Computed values

[HSE06] Cr2AgSe4 (Fd-3m), tetrahedral spin order: theoretical VBM–CBM gap = 0.0 eV
[DD-r2SCANH] Sr2SeI2 (P-3m1), in the unit cell of Sr2TeI2: theoretical VBM–CBM gap = 4.9 eV
[HISS] Ni5B2 (Cmmm), no spin: theoretical VBM–CBM gap = 0.0 eV
[HSEsol] PbB2SnO6 (R-3): theoretical VBM–CBM gap = 4.8 eV